First-principles data

1. ordered Mg$_{0.5}$Zn$_{0.5}$O (P4/mmm): DFT (PBE) (remark: doubtful: it includes the strain energy of another functional's geometry) formation energy referenced to the Fm-3m phases of MgO and ZnO -14.38 meV atom⁻¹